DFT results

When a neutral Sn vacancy in antiperovskite Ca3SnO (Pm-3m) (35-atom cell) is calculated with r2SCAN+rVV10, the computed maximum gap around the Fermi energy is 0.642 eV and the computed E_LUMO − E_HOMO is 0.000 eV.
We ran PBE0 on GaInSe2 (P-3m1, No. 164) (-1.2% biaxial strain in the (0001) plane) and found that its computed maximum gap around the Fermi energy is 2.167 eV and its computed E_LUMO − E_HOMO is 2.167 eV.